DFT results

HSE06 on r2SCAN geometries predicts that an O atom (bonded to 1 In, 1 Ga and 1 Zn; 2.49 Å from the defect) at interstitial H (charge -1; as a hydroxyl; nearest metals Zn at 2.6 Å, Zn at 2.7 Å, In at 2.7 Å, Ga at 3.1 Å and Ga at 3.3 Å) in amorphous InGaZnO$_4$ (remark: such values missed their lab check; a learned potential made the glass; metals trap two of the electrons, and in HSE06 such forms are almost never as stable as charge +1; includes a lasting rearrangement of the glass) has a nuclear quadrupole coupling constant C_Q of ¹⁷O of -5.09 MHz.